DFT results

DFT (PBEsol) gives the (100) surface of Co2NiAl in I-4m2 (9.1 Å film) an average nearest-neighbor distance of 2.402 Å, a height difference between the highest and lowest nuclei in the film of 7.392 Å and a minimum distance between any two atoms of 2.358 Å.